MoOBr2/Mo(110)
functional: detailed balance with unit sticking on RPBE//rev-vdW-DF2
remark: the same calculation in rev-vdW-DF2 missed its lab check on binding energies; some starts fell apart, so it may be short-lived
lg(k_des/s⁻¹) at T = 200 °C: -16.1
lg(k_des/s⁻¹) at T = 300 °C: -10.1
lg(k_des/s⁻¹) at T = 400 °C: -6.0

CH3CH2CH2CH3/Ir(211)
functional: detailed balance with unit sticking on rev-vdW-DF2
remark: this method missed its lab check on binding energies
lg(k_des/s⁻¹) at T = 200 °C: 8.3
lg(k_des/s⁻¹) at T = 300 °C: 9.6
lg(k_des/s⁻¹) at T = 400 °C: 10.4

Al(CH3)3 adsorbed on Ru(10-11)
functional: detailed balance with unit sticking on optB88-vdW//rev-vdW-DF2
remark: the same calculation in rev-vdW-DF2 missed its lab check on binding energies; some starts fell apart, so it may be short-lived
lg(k_des/s⁻¹) at T = 200 °C: -5.2
lg(k_des/s⁻¹) at T = 300 °C: -1.2
lg(k_des/s⁻¹) at T = 400 °C: 1.6

PH3/Rh(211)
functional: detailed balance with unit sticking on RPBE//rev-vdW-DF2
remark: the same calculation in rev-vdW-DF2 missed its lab check on binding energies
lg(k_des/s⁻¹) at T = 200 °C: 3.9
lg(k_des/s⁻¹) at T = 300 °C: 5.9
lg(k_des/s⁻¹) at T = 400 °C: 7.2

I2 adsorbed on Si-terminated tetragonal MoSi2(112)
functional: detailed balance with unit sticking on rev-vdW-DF2
remark: this method missed its lab check on binding energies
lg(k_des/s⁻¹) at T = 200 °C: 2.5
lg(k_des/s⁻¹) at T = 300 °C: 4.7
lg(k_des/s⁻¹) at T = 400 °C: 6.2